DFT results

An O atom (bonded to 4 In; 2.84 Å from the defect) at interstitial H (charge -1; as a hydroxyl; nearest metals In at 2.5 Å, In at 2.6 Å, In at 2.7 Å, In at 2.8 Å and In at 2.9 Å) in In₂O₃ in the amorphous state was studied in LAK on r2SCAN geometries (remark: such values missed their lab check; a learned potential made the glass; it may ionize in a larger cell; metals trap two of the electrons, and in HSE06 such forms are almost never as stable as charge +1; includes a lasting rearrangement of the glass), where its C_Q(¹⁷O) equals -2.90 MHz.